DFT results

| Crystal | Space group | Functional | Volume per atom [A^3/atom] |
|---|---|---|---|
| HgCuSSe | P3m1 | DFT-r2SCAN | 22.9 |